Calculated properties

1. oxidative addition of HBr to Rh(acac)(CO) to form RhH(acac)Br(CO) in the gas phase, acac: acetylacetonate: collision theory for hard spheres 5 Å across (remark: not checked against measurements; no saddle was found, and the real rate may be far lower; may be far slower at low pressure) log10 of an upper bound on the rate constant in cm³ molecule⁻¹ s⁻¹ (100 °C, high-pressure limit) -9.5, log10 of an upper bound on the rate constant in cm³ molecule⁻¹ s⁻¹ (200 °C, high-pressure limit) -9.5, log10 of an upper bound on the rate constant in cm³ molecule⁻¹ s⁻¹ (300 °C, high-pressure limit) -9.5, log10 of an upper bound on the rate constant in cm³ molecule⁻¹ s⁻¹ (400 °C, high-pressure limit) -9.4
2. reaction of Sn(NH2)2Cl2 with NH3 to form Sn(NH2)3Cl and HCl in the gas phase: collision-limit rate theory on ωB97M-V//ωB97X-D3(BJ) (remark: this method missed its lab check on rates; no saddle was found, and the real rate may be far lower) log10 of an upper bound on the rate constant in cm³ molecule⁻¹ s⁻¹ (100 °C, high-pressure limit) -20.9, log10 of an upper bound on the rate constant in cm³ molecule⁻¹ s⁻¹ (200 °C, high-pressure limit) -18.4, log10 of an upper bound on the rate constant in cm³ molecule⁻¹ s⁻¹ (300 °C, high-pressure limit) -16.8, log10 of an upper bound on the rate constant in cm³ molecule⁻¹ s⁻¹ (400 °C, high-pressure limit) -15.7
3. the gas-phase ligand exchange WH3Br2 + AlH3 → WH4Br + AlH2Br: collision-limit rate theory on r2SCAN-D4//ωB97X-D3(BJ) (remark: not checked against measurements; no saddle was found, and the real rate may be far lower; the pair may be trapped as a complex; strong spin-orbit coupling is left out) log10 of an upper bound on the rate constant in cm³ molecule⁻¹ s⁻¹ (100 °C, high-pressure limit) -9.4, log10 of an upper bound on the rate constant in cm³ molecule⁻¹ s⁻¹ (200 °C, high-pressure limit) -9.3, log10 of an upper bound on the rate constant in cm³ molecule⁻¹ s⁻¹ (300 °C, high-pressure limit) -9.3, log10 of an upper bound on the rate constant in cm³ molecule⁻¹ s⁻¹ (400 °C, high-pressure limit) -9.3
4. gas-phase ligand-exchange reaction WBr5 + Al(CH3)2Cl → WBr4Cl + Al(CH3)2Br: collision-limit rate theory on CCSD(T)//ωB97X-D3(BJ) (remark: not checked against measurements; no saddle was found, and the real rate may be far lower; strong spin-orbit coupling is left out) log10 of an upper bound on the rate constant in cm³ molecule⁻¹ s⁻¹ (100 °C, high-pressure limit) -10.3, log10 of an upper bound on the rate constant in cm³ molecule⁻¹ s⁻¹ (200 °C, high-pressure limit) -10.1, log10 of an upper bound on the rate constant in cm³ molecule⁻¹ s⁻¹ (300 °C, high-pressure limit) -10.0, log10 of an upper bound on the rate constant in cm³ molecule⁻¹ s⁻¹ (400 °C, high-pressure limit) -9.9
5. gas-phase ligand-exchange reaction TiH3Br + SiH4 → TiH4 + SiH3Br: collision-limit rate theory on r2SCAN-D4//ωB97X-D3(BJ) (remark: not checked against measurements; no saddle was found, and the real rate may be far lower) log10 of an upper bound on the rate constant in cm³ molecule⁻¹ s⁻¹ (100 °C, high-pressure limit) -28.8, log10 of an upper bound on the rate constant in cm³ molecule⁻¹ s⁻¹ (200 °C, high-pressure limit) -24.6, log10 of an upper bound on the rate constant in cm³ molecule⁻¹ s⁻¹ (300 °C, high-pressure limit) -21.9, log10 of an upper bound on the rate constant in cm³ molecule⁻¹ s⁻¹ (400 °C, high-pressure limit) -20.0
6. reaction of Ti(CH3O)3I with CH3OH to form Ti(CH3O)4 and HI in the gas phase: collision-limit rate theory on ωB97M-V//ωB97X-D3(BJ) (remark: this method missed its lab check on rates; no saddle was found, and the real rate may be far lower; a second search found a slower path, over a saddle) log10 of an upper bound on the rate constant in cm³ molecule⁻¹ s⁻¹ (100 °C, high-pressure limit) -13.3, log10 of an upper bound on the rate constant in cm³ molecule⁻¹ s⁻¹ (200 °C, high-pressure limit) -12.7, log10 of an upper bound on the rate constant in cm³ molecule⁻¹ s⁻¹ (300 °C, high-pressure limit) -12.2, log10 of an upper bound on the rate constant in cm³ molecule⁻¹ s⁻¹ (400 °C, high-pressure limit) -11.9
7. the gas-phase ligand exchange WH2Cl4 + BH3 → WH3Cl3 + BH2Cl: collision theory for hard spheres 5 Å across (remark: not checked against measurements; no saddle was found, and the real rate may be far lower) log10 of an upper bound on the rate constant in cm³ molecule⁻¹ s⁻¹ (100 °C, high-pressure limit) -9.2, log10 of an upper bound on the rate constant in cm³ molecule⁻¹ s⁻¹ (200 °C, high-pressure limit) -9.2, log10 of an upper bound on the rate constant in cm³ molecule⁻¹ s⁻¹ (300 °C, high-pressure limit) -9.1, log10 of an upper bound on the rate constant in cm³ molecule⁻¹ s⁻¹ (400 °C, high-pressure limit) -9.1
8. the gas-phase ligand exchange WH3(O)F + AlH3 → WH4(O) + AlH2F: collision-limit rate theory on PW6B95-D3(BJ)//ωB97X-D3(BJ) (remark: not checked against measurements; no saddle was found, and the real rate may be far lower; the pair may be trapped as a complex) log10 of an upper bound on the rate constant in cm³ molecule⁻¹ s⁻¹ (100 °C, high-pressure limit) -10.0, log10 of an upper bound on the rate constant in cm³ molecule⁻¹ s⁻¹ (200 °C, high-pressure limit) -9.8, log10 of an upper bound on the rate constant in cm³ molecule⁻¹ s⁻¹ (300 °C, high-pressure limit) -9.6, log10 of an upper bound on the rate constant in cm³ molecule⁻¹ s⁻¹ (400 °C, high-pressure limit) -9.5
9. gas-phase abstraction reaction of Br atoms with Al(CH3)3 to give Al(CH2)(CH3)2 and HBr: collision-limit rate theory on r2SCAN-D4//ωB97X-D3(BJ) (remark: no saddle was found, and the real rate may be far lower; the pair may be trapped as a complex) log10 of an upper bound on the rate constant in cm³ molecule⁻¹ s⁻¹ (100 °C, high-pressure limit) -11.8, log10 of an upper bound on the rate constant in cm³ molecule⁻¹ s⁻¹ (200 °C, high-pressure limit) -10.8, log10 of an upper bound on the rate constant in cm³ molecule⁻¹ s⁻¹ (300 °C, high-pressure limit) -10.2, log10 of an upper bound on the rate constant in cm³ molecule⁻¹ s⁻¹ (400 °C, high-pressure limit) -9.8
10. Co(acac)2(g) + CH3OH(g) → Co(CH3O)(acac)(g) + Hacac(g), Hacac: acetylacetone (enol), acac: acetylacetonate: collision-limit rate theory on PBE0-D3(BJ)//ωB97X-D3(BJ) (remark: the same calculation in ωB97M-V missed its lab check on rates; no saddle was found, and the real rate may be far lower) log10 of an upper bound on the rate constant in cm³ molecule⁻¹ s⁻¹ (100 °C, high-pressure limit) -23.6, log10 of an upper bound on the rate constant in cm³ molecule⁻¹ s⁻¹ (200 °C, high-pressure limit) -20.1, log10 of an upper bound on the rate constant in cm³ molecule⁻¹ s⁻¹ (300 °C, high-pressure limit) -17.9, log10 of an upper bound on the rate constant in cm³ molecule⁻¹ s⁻¹ (400 °C, high-pressure limit) -16.3
11. gas-phase oxidative addition RhCp + SiHCl3 → RhH(SiCl3)Cp: collision theory for hard spheres 5 Å across (remark: not checked against measurements; no saddle was found, and the real rate may be far lower; needs a change of spin, so may be far slower; may be far slower at low pressure) log10 of an upper bound on the rate constant in cm³ molecule⁻¹ s⁻¹ (100 °C, singlet path, high-pressure limit) -9.6, log10 of an upper bound on the rate constant in cm³ molecule⁻¹ s⁻¹ (200 °C, singlet path, high-pressure limit) -9.5, log10 of an upper bound on the rate constant in cm³ molecule⁻¹ s⁻¹ (300 °C, singlet path, high-pressure limit) -9.5, log10 of an upper bound on the rate constant in cm³ molecule⁻¹ s⁻¹ (400 °C, singlet path, high-pressure limit) -9.5
12. gas-phase ligand-exchange reaction TiH2I2 + SiH4 → TiH3I + SiH3I: collision-limit rate theory on ωB97M-V//ωB97X-D3(BJ) (remark: not checked against measurements; no saddle was found, and the real rate may be far lower; the pair may lose H2 instead) log10 of an upper bound on the rate constant in cm³ molecule⁻¹ s⁻¹ (100 °C, high-pressure limit) -24.6, log10 of an upper bound on the rate constant in cm³ molecule⁻¹ s⁻¹ (200 °C, high-pressure limit) -21.2, log10 of an upper bound on the rate constant in cm³ molecule⁻¹ s⁻¹ (300 °C, high-pressure limit) -18.9, log10 of an upper bound on the rate constant in cm³ molecule⁻¹ s⁻¹ (400 °C, high-pressure limit) -17.3
13. gas-phase ligand-exchange reaction GaH2F + AlH3 → GaH3 + AlH2F: collision theory for hard spheres 5 Å across (remark: not checked against measurements; no saddle was found, and the real rate may be far lower) log10 of an upper bound on the rate constant in cm³ molecule⁻¹ s⁻¹ (100 °C, high-pressure limit) -9.3, log10 of an upper bound on the rate constant in cm³ molecule⁻¹ s⁻¹ (200 °C, high-pressure limit) -9.3, log10 of an upper bound on the rate constant in cm³ molecule⁻¹ s⁻¹ (300 °C, high-pressure limit) -9.2, log10 of an upper bound on the rate constant in cm³ molecule⁻¹ s⁻¹ (400 °C, high-pressure limit) -9.2
14. gas-phase ligand-exchange reaction AlF3 + SnCl4 → AlClF2 + SnCl3F: collision-limit rate theory on PW6B95-D3(BJ)//ωB97X-D3(BJ) (remark: not checked against measurements; no saddle was found, and the real rate may be far lower) log10 of an upper bound on the rate constant in cm³ molecule⁻¹ s⁻¹ (100 °C, high-pressure limit) -16.0, log10 of an upper bound on the rate constant in cm³ molecule⁻¹ s⁻¹ (200 °C, high-pressure limit) -14.3, log10 of an upper bound on the rate constant in cm³ molecule⁻¹ s⁻¹ (300 °C, high-pressure limit) -13.2, log10 of an upper bound on the rate constant in cm³ molecule⁻¹ s⁻¹ (400 °C, high-pressure limit) -12.4
15. reaction of ScBr3 with CH3CH2OH to form Sc(CH3CH2O)Br2 and HBr in the gas phase: collision-limit rate theory on r2SCAN-D4//ωB97X-D3(BJ) (remark: the same calculation in ωB97M-V missed its lab check on rates; no saddle was found, and the real rate may be far lower; the pair may be trapped as a complex) log10 of an upper bound on the rate constant in cm³ molecule⁻¹ s⁻¹ (100 °C, high-pressure limit) -10.9, log10 of an upper bound on the rate constant in cm³ molecule⁻¹ s⁻¹ (200 °C, high-pressure limit) -10.7, log10 of an upper bound on the rate constant in cm³ molecule⁻¹ s⁻¹ (300 °C, high-pressure limit) -10.6, log10 of an upper bound on the rate constant in cm³ molecule⁻¹ s⁻¹ (400 °C, high-pressure limit) -10.4
16. gas-phase ligand-exchange reaction NbCl5 + In(CH3)3 → Nb(CH3)Cl4 + In(CH3)2Cl: collision theory for hard spheres 5 Å across (remark: not checked against measurements; no saddle was found, and the real rate may be far lower) log10 of an upper bound on the rate constant in cm³ molecule⁻¹ s⁻¹ (100 °C, high-pressure limit) -9.7, log10 of an upper bound on the rate constant in cm³ molecule⁻¹ s⁻¹ (200 °C, high-pressure limit) -9.6, log10 of an upper bound on the rate constant in cm³ molecule⁻¹ s⁻¹ (300 °C, high-pressure limit) -9.6, log10 of an upper bound on the rate constant in cm³ molecule⁻¹ s⁻¹ (400 °C, high-pressure limit) -9.5
17. reaction SnCl2 + CH3CH(CH3)OH → Sn(CH3CH(CH3)O)Cl + HCl in the gas phase: collision-limit rate theory on r2SCAN-D4//ωB97X-D3(BJ) (remark: the same calculation in ωB97M-V missed its lab check on rates; no saddle was found, and the real rate may be far lower) log10 of an upper bound on the rate constant in cm³ molecule⁻¹ s⁻¹ (100 °C, high-pressure limit) -17.4, log10 of an upper bound on the rate constant in cm³ molecule⁻¹ s⁻¹ (200 °C, high-pressure limit) -16.0, log10 of an upper bound on the rate constant in cm³ molecule⁻¹ s⁻¹ (300 °C, high-pressure limit) -15.1, log10 of an upper bound on the rate constant in cm³ molecule⁻¹ s⁻¹ (400 °C, high-pressure limit) -14.5
18. AlF3 + (CH3)3CNH2 → Al((CH3)3CNH)F2 + HF (protonolysis, gas phase): collision-limit rate theory on CCSD(T)//ωB97X-D3(BJ) (remark: the same calculation in ωB97M-V missed its lab check on rates; no saddle was found, and the real rate may be far lower; the pair may be trapped as a complex) log10 of an upper bound on the rate constant in cm³ molecule⁻¹ s⁻¹ (100 °C, high-pressure limit) -21.5, log10 of an upper bound on the rate constant in cm³ molecule⁻¹ s⁻¹ (200 °C, high-pressure limit) -19.1, log10 of an upper bound on the rate constant in cm³ molecule⁻¹ s⁻¹ (300 °C, high-pressure limit) -17.6, log10 of an upper bound on the rate constant in cm³ molecule⁻¹ s⁻¹ (400 °C, high-pressure limit) -16.5
19. gas-phase abstraction reaction of F atoms with Si(CH3)4 to give Si(CH2)(CH3)3 and HF: collision theory for hard spheres 5 Å across (remark: not checked against measurements; no saddle was found, and the real rate may be far lower) log10 of an upper bound on the rate constant in cm³ molecule⁻¹ s⁻¹ (100 °C, high-pressure limit) -9.3, log10 of an upper bound on the rate constant in cm³ molecule⁻¹ s⁻¹ (200 °C, high-pressure limit) -9.2, log10 of an upper bound on the rate constant in cm³ molecule⁻¹ s⁻¹ (300 °C, high-pressure limit) -9.2, log10 of an upper bound on the rate constant in cm³ molecule⁻¹ s⁻¹ (400 °C, high-pressure limit) -9.1
20. gas-phase ligand-exchange reaction NbH2F3 + BH3 → NbH3F2 + BH2F: collision theory for hard spheres 5 Å across (remark: not checked against measurements; no saddle was found, and the real rate may be far lower; the pair may be trapped as a complex) log10 of an upper bound on the rate constant in cm³ molecule⁻¹ s⁻¹ (100 °C, high-pressure limit) -9.2, log10 of an upper bound on the rate constant in cm³ molecule⁻¹ s⁻¹ (200 °C, high-pressure limit) -9.2, log10 of an upper bound on the rate constant in cm³ molecule⁻¹ s⁻¹ (300 °C, high-pressure limit) -9.1, log10 of an upper bound on the rate constant in cm³ molecule⁻¹ s⁻¹ (400 °C, high-pressure limit) -9.1
21. YCl3 + CH3CH(CH3)OH → Y(CH3CH(CH3)O)Cl2 + HCl (protonolysis, gas phase): collision-limit rate theory on ωB97M-V//ωB97X-D3(BJ) (remark: this method missed its lab check on rates; no saddle was found, and the real rate may be far lower; the pair may be trapped as a complex) log10 of an upper bound on the rate constant in cm³ molecule⁻¹ s⁻¹ (100 °C, high-pressure limit) -13.8, log10 of an upper bound on the rate constant in cm³ molecule⁻¹ s⁻¹ (200 °C, high-pressure limit) -13.0, log10 of an upper bound on the rate constant in cm³ molecule⁻¹ s⁻¹ (300 °C, high-pressure limit) -12.5, log10 of an upper bound on the rate constant in cm³ molecule⁻¹ s⁻¹ (400 °C, high-pressure limit) -12.1
22. insertion reaction BCl3 + SiHCl → BCl2SiHCl2 in the gas phase: collision theory for hard spheres 5 Å across (remark: not checked against measurements; no saddle was found, and the real rate may be far lower; may be far slower at low pressure) log10 of an upper bound on the rate constant in cm³ molecule⁻¹ s⁻¹ (100 °C, high-pressure limit) -9.5, log10 of an upper bound on the rate constant in cm³ molecule⁻¹ s⁻¹ (200 °C, high-pressure limit) -9.4, log10 of an upper bound on the rate constant in cm³ molecule⁻¹ s⁻¹ (300 °C, high-pressure limit) -9.4, log10 of an upper bound on the rate constant in cm³ molecule⁻¹ s⁻¹ (400 °C, high-pressure limit) -9.3
23. the gas-phase ligand exchange WH2Br3 + BH3 → WH3Br2 + BH2Br: collision-limit rate theory on r2SCAN-D4//ωB97X-D3(BJ) (remark: not checked against measurements; no saddle was found, and the real rate may be far lower; strong spin-orbit coupling is left out) log10 of an upper bound on the rate constant in cm³ molecule⁻¹ s⁻¹ (100 °C, high-pressure limit) -12.9, log10 of an upper bound on the rate constant in cm³ molecule⁻¹ s⁻¹ (200 °C, high-pressure limit) -11.9, log10 of an upper bound on the rate constant in cm³ molecule⁻¹ s⁻¹ (300 °C, high-pressure limit) -11.3, log10 of an upper bound on the rate constant in cm³ molecule⁻¹ s⁻¹ (400 °C, high-pressure limit) -10.8
24. reaction of Al(CH3)2Cl with CH3CH2OH to form Al(CH3CH2O)(CH3)2 and HCl in the gas phase: collision-limit rate theory on PBE0-D3(BJ)//ωB97X-D3(BJ) (remark: the same calculation in ωB97M-V missed its lab check on rates; no saddle was found, and the real rate may be far lower) log10 of an upper bound on the rate constant in cm³ molecule⁻¹ s⁻¹ (100 °C, high-pressure limit) -14.9, log10 of an upper bound on the rate constant in cm³ molecule⁻¹ s⁻¹ (200 °C, high-pressure limit) -13.9, log10 of an upper bound on the rate constant in cm³ molecule⁻¹ s⁻¹ (300 °C, high-pressure limit) -13.3, log10 of an upper bound on the rate constant in cm³ molecule⁻¹ s⁻¹ (400 °C, high-pressure limit) -12.9
25. gas-phase ligand-exchange reaction TaH2Cl3 + BH3 → TaH3Cl2 + BH2Cl: collision-limit rate theory on r2SCAN-D4//ωB97X-D3(BJ) (remark: not checked against measurements; no saddle was found, and the real rate may be far lower; the pair may be trapped as a complex) log10 of an upper bound on the rate constant in cm³ molecule⁻¹ s⁻¹ (100 °C, high-pressure limit) -16.4, log10 of an upper bound on the rate constant in cm³ molecule⁻¹ s⁻¹ (200 °C, high-pressure limit) -14.6, log10 of an upper bound on the rate constant in cm³ molecule⁻¹ s⁻¹ (300 °C, high-pressure limit) -13.5, log10 of an upper bound on the rate constant in cm³ molecule⁻¹ s⁻¹ (400 °C, high-pressure limit) -12.6
26. reaction of ZrH2Cl2 with H2 to form ZrH3Cl and HCl in the gas phase: collision-limit rate theory on PBE0-D3(BJ)//ωB97X-D3(BJ) (remark: the same calculation in ωB97M-V missed its lab check on rates; no saddle was found, and the real rate may be far lower) log10 of an upper bound on the rate constant in cm³ molecule⁻¹ s⁻¹ (100 °C, high-pressure limit) -37.3, log10 of an upper bound on the rate constant in cm³ molecule⁻¹ s⁻¹ (200 °C, high-pressure limit) -31.1, log10 of an upper bound on the rate constant in cm³ molecule⁻¹ s⁻¹ (300 °C, high-pressure limit) -27.1, log10 of an upper bound on the rate constant in cm³ molecule⁻¹ s⁻¹ (400 °C, high-pressure limit) -24.3
27. the gas-phase protolysis NiH(tmeda)Cl + H2 → NiH2(tmeda) + HCl, tmeda: tetramethylethylenediamine: collision-limit rate theory on ωB97M-V//ωB97X-D3(BJ) (remark: this method missed its lab check on rates; no saddle was found, and the real rate may be far lower; a ground state's spin is unsure; needs a change of spin, so may be far slower) log10 of an upper bound on the rate constant in cm³ molecule⁻¹ s⁻¹ (100 °C, triplet path, high-pressure limit) -28.1, log10 of an upper bound on the rate constant in cm³ molecule⁻¹ s⁻¹ (200 °C, triplet path, high-pressure limit) -24.1, log10 of an upper bound on the rate constant in cm³ molecule⁻¹ s⁻¹ (300 °C, triplet path, high-pressure limit) -21.4, log10 of an upper bound on the rate constant in cm³ molecule⁻¹ s⁻¹ (400 °C, triplet path, high-pressure limit) -19.6
28. reaction CoCl2 + HN(CH3)2 → Co(N(CH3)2)Cl + HCl in the gas phase: collision-limit rate theory on CCSD(T)//ωB97X-D3(BJ) (remark: the same calculation in ωB97M-V missed its lab check on rates; no saddle was found, and the real rate may be far lower; the pair may be trapped as a complex) log10 of an upper bound on the rate constant in cm³ molecule⁻¹ s⁻¹ (100 °C, high-pressure limit) -20.1, log10 of an upper bound on the rate constant in cm³ molecule⁻¹ s⁻¹ (200 °C, high-pressure limit) -17.7, log10 of an upper bound on the rate constant in cm³ molecule⁻¹ s⁻¹ (300 °C, high-pressure limit) -16.1, log10 of an upper bound on the rate constant in cm³ molecule⁻¹ s⁻¹ (400 °C, high-pressure limit) -15.0
29. gas-phase ligand exchange SnCl2 + Al(N(CH3)2)3 → Sn(N(CH3)2)Cl + Al(N(CH3)2)2Cl: collision theory for hard spheres 5 Å across (remark: not checked against measurements; no saddle was found, and the real rate may be far lower; the pair may be trapped as a complex) log10 of an upper bound on the rate constant in cm³ molecule⁻¹ s⁻¹ (100 °C, high-pressure limit) -9.6, log10 of an upper bound on the rate constant in cm³ molecule⁻¹ s⁻¹ (200 °C, high-pressure limit) -9.6, log10 of an upper bound on the rate constant in cm³ molecule⁻¹ s⁻¹ (300 °C, high-pressure limit) -9.5, log10 of an upper bound on the rate constant in cm³ molecule⁻¹ s⁻¹ (400 °C, high-pressure limit) -9.5
30. InCl3 + HN(CH3)2 → In(N(CH3)2)Cl2 + HCl (protonolysis, gas phase): collision-limit rate theory on r2SCAN-D4//ωB97X-D3(BJ) (remark: the same calculation in ωB97M-V missed its lab check on rates; no saddle was found, and the real rate may be far lower; the pair may be trapped as a complex) log10 of an upper bound on the rate constant in cm³ molecule⁻¹ s⁻¹ (100 °C, high-pressure limit) -22.4, log10 of an upper bound on the rate constant in cm³ molecule⁻¹ s⁻¹ (200 °C, high-pressure limit) -19.8, log10 of an upper bound on the rate constant in cm³ molecule⁻¹ s⁻¹ (300 °C, high-pressure limit) -18.1, log10 of an upper bound on the rate constant in cm³ molecule⁻¹ s⁻¹ (400 °C, high-pressure limit) -16.9
31. the gas-phase ligand exchange CuI + Al(CH3)2Cl → CuCl + Al(CH3)2I: collision-limit rate theory on PBE0-D3(BJ)//ωB97X-D3(BJ) (remark: not checked against measurements; no saddle was found, and the real rate may be far lower; the pair may be trapped as a complex) log10 of an upper bound on the rate constant in cm³ molecule⁻¹ s⁻¹ (100 °C, high-pressure limit) -17.3, log10 of an upper bound on the rate constant in cm³ molecule⁻¹ s⁻¹ (200 °C, high-pressure limit) -15.6, log10 of an upper bound on the rate constant in cm³ molecule⁻¹ s⁻¹ (300 °C, high-pressure limit) -14.5, log10 of an upper bound on the rate constant in cm³ molecule⁻¹ s⁻¹ (400 °C, high-pressure limit) -13.7
32. reaction of Al(CH3O)2F with CH3OH to form Al(CH3O)3 and HF in the gas phase: collision-limit rate theory on ωB97M-V//ωB97X-D3(BJ) (remark: this method missed its lab check on rates; no saddle was found, and the real rate may be far lower) log10 of an upper bound on the rate constant in cm³ molecule⁻¹ s⁻¹ (100 °C, high-pressure limit) -17.4, log10 of an upper bound on the rate constant in cm³ molecule⁻¹ s⁻¹ (200 °C, high-pressure limit) -16.0, log10 of an upper bound on the rate constant in cm³ molecule⁻¹ s⁻¹ (300 °C, high-pressure limit) -15.1, log10 of an upper bound on the rate constant in cm³ molecule⁻¹ s⁻¹ (400 °C, high-pressure limit) -14.4